crystal	system	theory	remark	BE(Ge 3d5/2) relative to E_vac of the surface prior to adsorption (single-line experimental calibration) [eV]	Ge 3d5/2 binding energy shift relative to the substrate peak [eV]
Cl-terminated Si0.5Ge0.5(100)-(2×1) (one Cl per dimer atom)	surface Ge atom (bonded to 2 Si and Ge, and to I of the adsorbate; 2.1 Å below the adsorbate-free surface's top heavy atom) beside reacted SiH2I2 (split into ClH2ISi (with Cl from the slab, with no bond to the surface) and I (on Ge)), coverage 0.82 per nm²	HSE06 ΔSCF on r²SCAN+rVV10 geometries	its lab check passed, but had no case like this; one random arrangement of the alloy; a 3p hole stands in for the 3d one; other products may be lower	35.50	0.39
(2×1)-reconstructed Ge(100) surface with one Ge–OH and one Ge–H per dimer, all Ge–OH on the same side of the row	surface Ge atom (bonded to 3 Ge, and to O of the adsorbate; 1.6 Å below the adsorbate-free surface's top heavy atom) beside reacted hexafluoroacetylacetone (enol) (turned into C5H3F6O3 (with OH from the slab, on Ge)), coverage 0.78 per nm²	HSE06 ΔSCF on r²SCAN+rVV10 geometries	its lab check passed, but had no case like this; a 3p hole stands in for the 3d one; other products may be lower	34.64	0.69